First-principles data

[r2SCAN+rVV10] GaCl3 adsorbed on amorphous SiO2 with 4.1 OH per nm², coverage 0.69 per nm², intact (remark: this method missed its lab check; one small patch, and a learned potential made the glass; counts from the monomer, though the vapour can be largely dimers; the surface is metastable, as it has a lower form): adsorption energy (negative if bound) = -1.38 eV
[RPA@PBEsol//r2SCAN+rVV10] SiMe3Cl adsorbed on bare Si(100), with buckled dimers (p(2×2)), coverage 0.85 × 10¹⁴ cm⁻², molecular state (remark: not checked against measurements; at best metastable, as a reacted form is lower in r2SCAN+rVV10): adsorption energy (negative if bound) = -0.49 eV
[RPA+rSE@PBEsol//r2SCAN+rVV10] SiCl4 on hydroxylated monoclinic HfO2(001) with 7.6 bridging OH per nm², coverage 0.95 × 10¹⁴ cm⁻², molecular state (remark: not checked against measurements): adsorption energy (negative if bound) = -1.68 eV
[optB88-vdW//rev-vdW-DF2] Ni(EtCp)2 adsorbed on Ni/Si-terminated NiSi(111) (remark: the same calculation in rev-vdW-DF2 missed its lab check): adsorption energy E_ads (negative = bound) = -2.21 eV, formation energy (reference species: Ni(s), CH4(g), H2(g)) = 12.84 eV
[rev-vdW-DF2] MoO2Br2 on the (110) surface of molybdenum precovered with 7.1 NH species per nm², slab cell with a surface area of 1.12 nm² (remark: this method missed its lab check on clean surfaces; the layer rearranges into a higher form than its reference, and a lower one may exist; the layer has a lower arrangement that the search missed; the search may have missed a lower arrangement of the layer): adsorption energy E_ads (negative = bound) = -4.81 eV
[RPA+rSE@PBEsol//r2SCAN+rVV10] WF6 on bare alpha-Al2O3(0001), coverage 0.73 × 10¹⁴ cm⁻², molecular state (remark: not checked against measurements; partly dissociated, with a bond stretched by over 18%; at best metastable, as a reacted form is lower in r2SCAN+rVV10; a bond of the surface opens): adsorption energy (negative if bound) = -1.89 eV
[optB88-vdW//rev-vdW-DF2] C2H4 on the (111) surface of rhodium precovered with 4.0 CH species per nm², slab cell with a surface area of 1.01 nm² (remark: the same calculation in rev-vdW-DF2 missed its lab check on clean surfaces): adsorption energy E_ads (negative = bound) = -1.04 eV, adsorption energy penalty vs. the clean surface (positive = weaker binding) = 0.19 eV
[r2SCAN+rVV10] BCl3 over Ru(0001) partly covered by a (2×2) O adlayer of one-quarter monolayer in hcp threefold hollows, coverage 0.99 × 10¹⁴ cm⁻², molecular state (remark: not checked against measurements; at best metastable, as a reacted form is lower in r2SCAN+rVV10): adsorption energy (negative if bound) = -1.09 eV
[HSE06-D3//r2SCAN+rVV10] AlEt3 adsorbed on β-Si3N4(0001) with 6.0 NH2 and 6.0 NH per nm², coverage 0.67 × 10¹⁴ cm⁻², molecular state (remark: not checked against measurements; counts from the monomer, though the vapour can be largely dimers): adsorption energy (negative if bound) = -1.72 eV
[vdW-DF2] BuNH2 adsorbed on TiN(111), with a full layer of O in the places of the next N, and H on one O in three, coverage 1.08 × 10¹⁴ cm⁻², molecular state (remark: not checked against measurements; an idealized termination; at best metastable, as a reacted form is lower in r2SCAN+rVV10): adsorption energy (negative if bound) = -0.94 eV